Calculated properties

Li₁₀Fe₆V(PO₄)₈ (P1, No. 1) by r2SCAN+U → G-modulus 46 GPa, Young's modulus E 119 GPa
NaNi₃O₆ (C2/m, No. 12) by r2SCAN+U+rVV10 → G-modulus 46.7 GPa, Young's modulus E 117 GPa